DFT results

formula; space group; method; Cl–neighbour distance averaged over the 2 closest atoms [angstrom]
Cs2Li4Br3Cl3; I222, no. 23; DFT-HSE06; 2.411